First-principles data

CCSD(T)//ωB97X-D3(BJ) gives vapor-phase HF addition to WOCl4 producing W(OH)Cl4F (remark: not checked against measurements) a reaction enthalpy at 298 K of 23.8 kJ/mol. rev-vdW-DF2 predicts that CNH2 adspecies on the Al termination of Ni2Al3(10-11) has a shortest bond from adsorbate C to surface Al of 2.02 Å, a shortest bond from adsorbate N to surface Al of 2.05 Å, a C-N bond length within the adsorbate of 1.52 Å and a N-H bond length within the adsorbate of 1.03 Å. DFT-HSE06 predicts that interstitial Ag in HfZrO4 (P21) (an ordered alloy) (remark: the guest may have taken a host atom's site; this charge state isn't settled) has a distance from the Ag atom to its nearest neighbour, O (charge -3) of 2.33 Å. r²SCAN with semicore states gives a Zn atom (bonded to 4 O at 1.96 to 2.12 Å) in amorphous indium gallium zinc oxide with an atomic ratio of In:Ga:Zn = 5:1:6 (pristine, quenched model 6) (remark: such values missed their lab check; a learned potential made the glass) a quadrupole coupling C_Q of ⁶⁷Zn of 17.5 MHz. ωB97M-V/C-PCM//B3LYP-D4 predicts that reaction of aqueous OH⁻ with the Si(OH)3–SbH2 cluster (Sb-doped Si model) breaking the Si–Sb bond (3 added explicit waters, c(etchant) = 1 mol/L, along the associative path) (remark: this method missed its lab check) has a Gibbs energy of the reactant complex relative to the separated reactants (25 °C) of -24.1 kJ/mol, a Gibbs energy of the first transition state relative to the separated reactants (Si-O forms, 25 °C) of 29.4 kJ/mol, a Gibbs energy of the first intermediate relative to the separated reactants (adduct, 25 °C) of -14.5 kJ/mol, a Gibbs energy of the second intermediate relative to the separated reactants (with the bond broken and a new group on the center, 25 °C) of -83.9 kJ/mol, a Gibbs energy of the third transition state relative to the separated reactants (H transfer, 25 °C) of -46.2 kJ/mol and a Gibbs energy of the product complex relative to the separated reactants (25 °C) of -84.2 kJ/mol. DFT-r2SCAN gives In on Ge's site next to N on Ge's site in diamond-cubic Ge (Fd-3m) (at the measured lattice, charge 0, C3v symmetry, local vibrational mode: the highest of 2, 2-fold degenerate) a share of the mode's kinetic energy (on the defect's N) of 0.92, a share of the mode's kinetic energy (on a Ge 2.07 Å from the defect's N, the highest in share of 3 such) of 0.02, a share of the mode's kinetic energy (on a Ge 2.07 Å from the defect's N, the 2nd highest in share of 3 such) of 0.02 and a share of the mode's kinetic energy (on a Ge 2.07 Å from the defect's N, the 3rd highest in share of 3 such) of 0.02. r²SCAN+rVV10//rev-vdW-DF2 gives CH3N(CH2)CH2CH2N(CH3)CH3(a) → CH3N(CH3)CH2CH2N(CH2)CH2(a) + H(a) on CoSi2(110)-Co/Si (remark: the same calculation in rev-vdW-DF2 missed its lab check; the barrier may be too low, as DFT didn't follow the whole path) an activation barrier from the adsorbed reactant of 1.02 eV. G₀W₀@r²SCAN + r²SCAN relaxation energies gives Cu at an interstitial site (Cu_{i}) in ordered In0.25Al0.75As (P-43m, No. 215) (atomically ordered alloy) (remark: a lower state may be missing; less sure for a partly filled d or f shell; a charge may not be stable; not converged with the cell's size; not checked against measurements) a transition level above valence band (+1/0) of 2.10 eV and a transition level above valence band (0/-1) of 2.17 eV. DFT-HSE06 predicts that a defect pair of Ge replacing Al and La replacing Al (Ge_{Al}–La_{Al}) in alpha-Al2O3 (lowest formation energy configuration for each q) (remark: its two charges lie on unlike sites or axes; not checked against measurements) has a transition level above the valence band top at a hydrostatic volume change of -1.5% (+1/-1) of 5.793 eV, a transition level above the valence band top at a hydrostatic volume change of +1.5% (+1/-1) of 5.556 eV, a transition level above the valence band top at -2% biaxial strain in the (001) plane (+1/-1) of 5.973 eV, a transition level above the valence band top at +2% biaxial strain in the (001) plane (+1/-1) of 5.161 eV, a transition level above the valence band top at -1% strain under uniaxial stress along [100] in the most favourable orientation (+1/-1) of 5.709 eV and a transition level above the valence band top at +1% strain under uniaxial stress along [100] in the most favourable orientation (+1/-1) of 5.570 eV. DFT-HSE06 predicts that Al on Hf's site next to Al on Hf's site in HfO2 (Pca21) (charge -1, spin 1/2, about C1 symmetry, nucleus: O with 1 Al at 1.86 Å and 1 Hf at 2.20 Å, with the most spin) (remark: this charge is never the stable one; the electron may be partly the host's own) has a net p spin on the atom (in its PAW sphere) of 0.605 electrons. DFT-PBEsol predicts that Hf-doped SrZrO3 perovskite (4 Hf replacing Zr per 8 f.u.) (single SQS cell clamped at its stress-free shape and volume, P-1 space group, pseudocubic setting with a ≤ b ≤ c, one domain, T = 0 K) (remark: not checked against measurements) has a permittivity between fields of ±1 MV/cm (along a) of 35.2, a polarization induced by 1 MV/cm (along a) of 3.03 μC/cm² and an energy density stored at 1 MV/cm (along a) of 1.51 J/cm³. HSE06 ΔSCF on r²SCAN geometries predicts that a Ga atom (with a share of the trapped electrons; neighbours O at 1.87, 1.88 and 1.97 Å; nearest metal In at 2.67 Å; 1.79 Å from the defect) at an O vacancy holding one H (charge -1; as H on metal; the missing O was bonded to 1 In and 2 Ga; nearest metals In at 1.8 Å, Ga at 1.8 Å, Ga at 2.4 Å, Zn at 2.8 Å and In at 2.9 Å) in amorphous In-Ga-Zn oxide (In:Ga:Zn = 2:3:1) (remark: not checked against measurements; a learned potential made the glass; metals trap two of the electrons, and in HSE06 such forms are almost never as stable as charge +1; without the cell's charged background, about 0.2 eV higher per unit of positive charge) has a core-level Ga 2p binding-energy shift (relative to its element's mean in the defect-free film) of -0.21 eV. LAK ΔSCF on r²SCAN geometries predicts that an O atom (neighbours Ga at 1.85 Å (which has 5 O), In at 2.11 Å (6 O), In at 2.21 Å (7 O), In at 2.26 Å (5 O)) in amorphous oxide of In and Ga in the atomic ratio 3:1 (pristine, quenched model 8) (remark: not checked against measurements; a learned potential made the glass) has a core-level O 1s binding-energy shift (relative to its element's mean in the defect-free film) of 0.26 eV. r²SCAN+rVV10 on rescaled rev-vdW-DF2 geometries predicts that I in place of one Sc atom 4.8 Å below the Sc-terminated ScSi(010) surface (axes c < a < b) (remark: the same calculation in rev-vdW-DF2 missed its lab check on pure metals; run without spin, though it may be magnetic; metastable, as a structure with a displaced host atom lies lower) has a substitution energy (I taken from gaseous HI minus ½ H2, Sc returned to solid Sc) of 4.26 eV. DFT-r2SCAN predicts that the recoil ejection of SH from the surface of monolayer MoS2 with 1.4 H per nm² added (center-of-mass impulse on SH along the outward normal, with its S atom 1.06 Å below the highest atom and 3 S-Mo bonds to the substrate, cell area 1.40 nm², T = 0 K) has a mean length of its S-Mo bonds to the surface (before the kick) of 2.48 Å, a S-H bond length within the group (before the kick) of 1.40 Å, a total Bader charge of the group (before the kick) of -0.38 e, a Bader charge of the kicked S (before the kick) of -0.41 e and a mean Bader charge of the Mo bonded to it (before the kick) of 1.08 e. RPBE//r²SCAN+rVV10 predicts that the reaction O(surface) + F2(g) → 2 F(surface) + 1/2 O2(g) on SiO2(0001) α-quartz surface bearing 9.7 F atoms per square nanometre, after each of 0.7 O atoms per square nanometre was swapped for 2 F atoms (in-plane supercell area: 1.44 nm2) (remark: not checked against measurements) has a mean reaction energy (from zero up to this coverage) of -3.62 eV. r²SCAN on r²SCAN+rVV10 geometries predicts that a surface O atom (bonded to Pt, and to C of the adsorbate; 0.9 Å above the adsorbate-free surface's top heavy atom) beside reacted acetic acid (split into C2H3O (on O and Pt) and OH (on Pt)) on Pt(111), with a quarter layer of O in fcc hollows (2×2) (coverage 0.94 per nm²) (remark: other products may be lower) has a Bader charge of O (ground state) of -1.08 e and a Bader charge of O (with the core hole, counting its charge) of -0.70 e. LAK on r²SCAN geometries gives a Ga atom (bonded to 4 O; 3.30 Å from the defect) at interstitial H (charge -1; as a hydroxyl; nearest metals In at 2.6 Å, In at 2.7 Å, In at 2.7 Å, In at 3.0 Å and In at 3.1 Å) in amorphous indium gallium zinc oxide with an atomic ratio of In:Ga:Zn = 4:1:1 (remark: such values missed their lab check; a learned potential made the glass; it may ionize in a larger cell; metals trap two of the electrons, and in HSE06 such forms are almost never as stable as charge +1) a quadrupole coupling C_Q of ⁷¹Ga of 16.4 MHz. DFT (LDA) predicts that polar orthorhombic (Pca21) HfO2 with La on 6.25% of the cation sites and W on 3.12% of the cation sites (no applied stress, random alloy modelled by one Hf29La2WO64 SQS, single-domain, axis convention: 1 the longest axis, 3 parallel to P on the fluorite-referenced branch) (remark: not checked against measurements) has a piezoelectric constant e33 of -1.64 C/m², a piezoelectric constant e31 of -1.53 C/m², a piezoelectric constant e32 of -1.37 C/m², a piezoelectric constant e15 of -0.17 C/m² and a piezoelectric constant e24 of 0.72 C/m². rev-vdW-DF2 predicts that gaseous CoGa2(C5H10O2)2(tBu)4 (C5H10O2 has SMILES CC(C)(C[O-])C[O-]) (from the crystal with space group P-1, Z = 3 per primitive cell, ordered model of the disordered structure) has a dipole moment of 0.40 D, a mean Co-O bond length of 1.933 Å, a mean Ga-O bond length of 1.985 Å and a mean Ga-C bond length of 2.007 Å. harmonic transition-state theory on optB88-vdW//rev-vdW-DF2 predicts that Si2H6* → SiH3SiH2* + H* on I-precovered, Si-terminated NbSi2(10-12) (5.2 I/nm²) (periodic surface cell of 1.53 square nanometres) (remark: the same calculation in rev-vdW-DF2 missed its lab check on clean surfaces' barriers; the layer rearranges into a higher form than its reference, and a lower one may exist; no saddle, as the path falls straight to the products) has a log10 of the backward rate constant in s⁻¹ (300 °C, per site at unit coverages) of 6.3. DFT-r2SCAN predicts that V_O near the SiO2/Si0.75Ge0.25(001) interface, Si0.75Ge0.25 strained to Si (2.0 Å into the amorphous SiO2 from interface 1, total charge 0, reaction: Si-Si + NH3 → Si-NH2 + H-Si) (remark: one path at one site in one model; an end point may not be fully relaxed; may include a change elsewhere in the stack; more than one step, with one saddle converged; not checked against measurements) has an energy of the transition state relative to the neutral site alone and NH3 in the gas of 0.86 eV. HSE06 on r²SCAN geometries predicts that an O atom (bonded to 1 In, 1 Ga and 2 Zn; 2.83 Å from the defect) at an O vacancy holding one H (charge -1; as H on metal; the missing O was bonded to 1 In, 1 Ga and 1 Zn; nearest metals Ga at 1.5 Å, Zn at 1.9 Å, In at 2.0 Å, Zn at 3.4 Å and Zn at 3.7 Å) in amorphous In-Ga-Zn oxide (In:Ga:Zn = 2:1:2) (remark: such values missed their lab check; a learned potential made the glass; it may ionize in a larger cell; metals trap two of the electrons, and in HSE06 such forms are almost never as stable as charge +1) has a quadrupole coupling C_Q of ¹⁷O of 1.74 MHz. r²SCAN+rVV10 gives a 4-atom Au cluster on W(110), with half a layer of O in threefold hollows (2×1) (lowest heaped or upright form) a shortest Au-Au distance within the cluster of 2.63 Å, a shortest distance to a surface W atom of 2.70 Å, a net Bader charge on the cluster of -1.05 e, a net Hirshfeld spin moment on the cluster of 0.0 μB and an adhesion energy against the free cluster frozen in this shape (positive if bound) of 7.68 eV.